DFT results

the Boltzmann equation for a metal (on r2SCAN's electron-phonon coupling, with PBEsol's spin-orbit correction) predicts that Ta₂BC [#166] (spin-orbit: if heavy) has an electron-phonon resistivity ρe-ph at room temperature of 21.44 μΩ-cm, an electrical resistivity due to phonon scattering at room temperature in the direction of highest conductivity (r²SCAN plus any spin-orbit coupling correction) of 21.32 μΩ-cm, a r2SCAN electrical resistivity anisotropy ratio (max/min, including any SOC correction) of 1.02, an electronic mean free path ℓ at room temperature from r²SCAN, with any spin–orbit coupling correction included of 5.2 nm, a τ_Drude (300 K, r2SCAN, SOC-corrected where applicable) of 6.6 fs and a 300 K resistivity of 8-nm-wide square nanowires from r2SCAN, corrected for spin-orbit interaction where applicable of 34.9 μΩ-cm.